Computed values

PET-OMat-S (machine-learned potential) gives half-Heusler SnPtMn a polycrystalline longitudinal sound velocity of 3.709 km/s, a polycrystalline transverse sound velocity of 1.508 km/s and a Debye temperature from elastic constants of 187.4 K.
r²SCAN+D3(BJ)-ATM gives Na substituting for Zr in ordered Hf0.5Zr0.5B2 [P6/mmm] (site fraction 1/4) a D(E) averaged from about 0.4 eV below to about 0.4 eV above EF of 0.133 states/eV per atom.
DFT-PBEsol gives Ge substituting for P in Al6N5P [P31m] (1 in 6) a calculated maximum gap around the Fermi energy of 1.944 eV and a calculated energy of the lowest unoccupied state relative to the highest occupied state of 0.000 eV.
TM gives ordered Zr0.5Ti0.5N [P-3m1] a D(E) averaged from about 0.4 eV below to about 0.4 eV above EF of 0.374 states/eV per atom.